Simulation summary

Compound, Symmetry, Functional, PDOS(EF) of praseodymium 5d orbitals per eV per atom of Pr, PDOS(EF) of molybdenum 4d orbitals per eV per atom of Mo, PDOS(EF) of silicon 3p orbitals per eV per atom of Si, PDOS(EF) of carbon 2p orbitals per eV per atom of C
CMo2PrSi2, P4/mmm, r²SCAN, 0.32, 0.85, 0.20, 0.20